formula & symmetry & system & functional & result \\
\hline
Nb$_{3}$W & R$\bar{3}$m & - & DFT (LDA) & D(E) averaged from about 0.2 eV below to about 0.2 eV above E$_{F}$ 1.144 states/eV per atom; ⟨v$_{F}$⟩ 5.503 10⁵ m/s \\
LaSc2In3 & P4/mmm & - & r²SCAN+SOC & D(E) averaged from about 0.2 eV below to about 0.2 eV above E$_{F}$ 0.592 states/eV per atom \\
Fe$_{2}$PtNi & R$\bar{3}$m & - & hybrid DFT (HSE06) & D(E) averaged from about 0.2 eV below to about 0.2 eV above E$_{F}$ 0.472 states/eV per atom; spin polarisation of the electronic states near the Fermi level -44.99 %; highest spin moment of any atom 3.303 Bohr magnetons \\
Ti$_{4}$Ta$_{2}$C$_{5}$(110) slab & C2/m & 13.3 Å thick film & DFT (r2SCAN) & D(E) averaged from about 0.2 eV below to about 0.2 eV above E$_{F}$ 0.414 states/eV per atom \\